{"compound": "first intermediate in the aqueous cleavage of the Si-H bond of Si(OSiH3)2(SiH3)-H (a cluster model of silicon's native oxide) by OH⁻ with N(CH3)4⁺", "system": "3 further explicit waters, etchant at 1 mol/L, its parts already together, associative path; at this point: adduct", "method": "ωB97M-V/SMD//B3LYP-D4", "Si-H Wiberg bond order (bond to the leaving group)": 0.82, "intrinsic atomic orbital charge on the central Si [e]": 1.21, "intrinsic atomic orbital charge on the leaving H [e]": -0.23}
{"compound": "the third transition state in the aqueous cleavage of the Si-H bond of SiH2(NH2)-H (a cluster model of hydrogen-rich nitride or polysilazane) by F⁻", "system": "3 further explicit waters, etchant at 1 mol/L, associative path; at this point: Si-O forms", "method": "ωB97M-V/SMD//B3LYP-D4", "Si-H Wiberg bond order (bond to the leaving group)": 0.85, "intrinsic atomic orbital charge on the central Si [e]": 1.03, "intrinsic atomic orbital charge on the leaving H [e]": -0.25, "Si-O Wiberg bond order (forming bond)": 0.15}
{"compound": "the intermediate in the aqueous oxidation of the Si-H bond of SiH(SiH3)2-H (a cluster model of silicon) by HO2⁻", "system": "6 further explicit waters, etchant at 1 mol/L, multistep oxidation; at this point: adduct", "method": "ωB97M-V/SMD//B3LYP-D4", "Si-H Wiberg bond order (bond to the leaving group)": 0.89, "intrinsic atomic orbital charge on the central Si [e]": 0.37, "intrinsic atomic orbital charge on the leaving H [e]": -0.16, "Si-O Wiberg bond order (new bond)": 0.31}
{"compound": "the intermediate in the aqueous cleavage of the Si-H bond of Si(OSiH3)2(SiH3)-H (a cluster model of silicon's native oxide) by water (helped by NH3)", "system": "3 further explicit waters, etchant at 1 mol/L, associative path; at this point: adduct", "method": "ωB97M-V/SMD//B3LYP-D4", "Si-H Wiberg bond order (bond to the leaving group)": 0.81, "intrinsic atomic orbital charge on the central Si [e]": 1.22, "intrinsic atomic orbital charge on the leaving H [e]": -0.23}
{"compound": "second transition state in the aqueous oxidation of the Si-H bond of SiH(GeH3)(OH)-H (a cluster model of SiGe) by HO2⁻", "system": "3 further explicit waters, etchant at 1 mol/L, multistep oxidation; at this point: H-O forms, Si-H breaks, O-O breaks and H transfer", "method": "ωB97M-V/SMD//B3LYP-D4", "remark": "probably too high, as this functional overestimates saddles with a long O-O bond", "Si-H Wiberg bond order (bond to the leaving group)": 0.54, "intrinsic atomic orbital charge on the central Si [e]": 1.05, "intrinsic atomic orbital charge on the leaving H [e]": -0.17}
{"compound": "intermediate in the aqueous oxidation of the Si-H bond of SiH(GeH3)2-H (a cluster model of SiGe) by H2O2 with F⁻", "system": "3 further explicit waters, etchant at 1 mol/L, its parts already together, multistep oxidation; at this point: adduct", "method": "ωB97M-V/SMD//B3LYP-D4", "Si-H Wiberg bond order (bond to the leaving group)": 0.90, "intrinsic atomic orbital charge on the central Si [e]": 0.56, "intrinsic atomic orbital charge on the leaving H [e]": -0.17, "Si-O Wiberg bond order (new bond)": 0.35}
{"compound": "intermediate in the aqueous oxidation of the Si-H bond of SiH(SiH3)F-H (a cluster model of silicon) by HO2⁻", "system": "3 further explicit waters, etchant at 1 mol/L, multistep oxidation; at this point: adduct", "method": "ωB97M-V/SMD//B3LYP-D4", "Si-H Wiberg bond order (bond to the leaving group)": 0.89, "intrinsic atomic orbital charge on the central Si [e]": 0.94, "intrinsic atomic orbital charge on the leaving H [e]": -0.21, "Si-O Wiberg bond order (new bond)": 0.47}
{"compound": "the second transition state in the aqueous oxidation of the Si-H bond of Si(OSiH3)2(SiH3)-H (a cluster model of silicon's native oxide) by peracetic acid with HF", "system": "3 further explicit waters, etchant at 1 mol/L, its parts already together, multistep oxidation; at this point: H-O forms, Si-H breaks, O-O breaks and 2 H transfers", "method": "ωB97M-V/SMD//B3LYP-D4", "Si-H Wiberg bond order (bond to the leaving group)": 0.59, "intrinsic atomic orbital charge on the central Si [e]": 1.27, "intrinsic atomic orbital charge on the leaving H [e]": -0.21}
{"compound": "the transition state in the aqueous cleavage of the Si-H bond of Si(SiH3)3-H (a cluster model of silicon) by water", "system": "2 further explicit waters, in pure water, direct path with no adduct; at this point: Si-O forms, Si-H breaks and 3 H transfers", "method": "ωB97M-V/SMD//B3LYP-D4", "Si-H Wiberg bond order (bond to the leaving group)": 0.41, "intrinsic atomic orbital charge on the central Si [e]": 0.49, "intrinsic atomic orbital charge on the leaving H [e]": -0.30, "Si-O Wiberg bond order (forming bond)": 0.62}
{"compound": "second intermediate in the aqueous oxidation of the Si-H bond of SiH(NH2)2-H (a cluster model of hydrogen-rich nitride or polysilazane) by H2O2", "system": "3 further explicit waters, etchant at 1 mol/L, multistep oxidation; at this point: adduct", "method": "ωB97M-V/SMD//B3LYP-D4", "Si-H Wiberg bond order (bond to the leaving group)": 0.86, "intrinsic atomic orbital charge on the central Si [e]": 1.27, "intrinsic atomic orbital charge on the leaving H [e]": -0.23, "Si-O Wiberg bond order (new bond)": 0.57}